Computed values

When SiCl$_{3}$OCH(CH$_{3}$)$_{2}$(ads) → CH$_{3}$CH(CH$_{3}$)O(ads) + SiCl$_{3}$(ads) on C49-TiSi$_{2}$(021) (Si termination, a < c < b) is calculated with RPBE//rev-vdW-DF2 (remark: a lower path, on which other bonds change too, may exist), the transition-state level on the energy profile, with the gas-phase reactant as zero is 2.09 eV.

When the reaction Al(EtCp)I2* → Al(EtCp)I* + I* on Al/Co-terminated CoAl(110) is calculated with optB88-vdW//rev-vdW-DF2 (remark: the same calculation in rev-vdW-DF2 missed its lab check; the barrier may be far too high, as the path may not begin at the reactant's lowest pose), the transition-state level on the energy profile, with the gas-phase reactant as zero is -3.22 eV.

When the reaction Cu(hfac)2* → Cu(CF3C(O)CC(CF3)O)(hfac)* + H* on Al-terminated θ-CuAl2(001) precovered with 0.5 hfac per nm² (1.83 nm² cell, hfac: hexafluoroacetylacetonate) is calculated with RPBE//rev-vdW-DF2 (remark: the surface itself rearranges), the transition-state level on the energy profile, with the gas-phase reactant as zero is -0.13 eV and the change in apparent activation energy relative to the clean surface, both measured from the gas phase is 0.82 eV.

When the dissociation of adsorbed Al(CH$_{3}$)$_{2}$Br into adsorbed Al(CH$_{3}$)$_{2}$ and Br on Mo(110) is calculated with r2SCAN+rVV10//rev-vdW-DF2 (remark: the same calculation in rev-vdW-DF2 missed its lab check; an earlier saddle may be higher; a reactant or product has no intact minimum), the transition-state level on the energy profile, with the gas-phase reactant as zero is -2.73 eV.

We ran optB88-vdW//rev-vdW-DF2 on the reaction SiCl2I2* → SiCl2I* + I* on Si-terminated TiSi(210) (axes b < c < a) (remark: the same calculation in rev-vdW-DF2 missed its lab check; the barrier may be too low, as DFT didn't follow the whole path; it probably has a faster way to split) and found that its transition-state level on the energy profile, with the gas-phase reactant as zero is -2.12 eV.

We ran rev-vdW-DF2 on the reaction SiH3OC(CH3)(CHC(CH3)(O))* → SiH2OC(CH3)(CHC(CH3)(O))* + H* on Rh(111) (remark: this method missed its lab check; the path may rise further; the barrier may be far too high, as the path may not begin at the reactant's lowest pose; it probably has a faster way to split; only an estimate, as no saddle converged; a reactant or product has no intact minimum; further bonds break past the saddle) and found that its transition-state level on the energy profile, with the gas-phase reactant as zero is -0.81 eV.

When the reaction Ru(C2H5)Cp(CO)2* → Ru(C2H5)Cp(CO)* + CO* on Ru(0001) precovered with 3.1 C2H5 per nm² (lateral cell area: 1.59 nm²) is calculated with RPBE//rev-vdW-DF2 (remark: the barrier may be too high, as the path starts above the reactants' lowest state), the transition-state level on the energy profile, with the gas-phase reactant as zero is 0.68 eV and the change in apparent activation energy relative to the clean surface, both measured from the gas phase is 0.96 eV.

We ran optB88-vdW//rev-vdW-DF2 on the dissociation of adsorbed N$_{2}$H$_{4}$ into adsorbed NH$_{2}$NH and H on the Ir(111) surface precovered with 1.2 MeCp ligands per nm² (lateral cell area: 1.61 nm²) (remark: the same calculation in rev-vdW-DF2 missed its lab check on clean surfaces' barriers; any barrier to entering the layer is left out) and found that its transition-state level on the energy profile, with the gas-phase reactant as zero is -0.63 eV.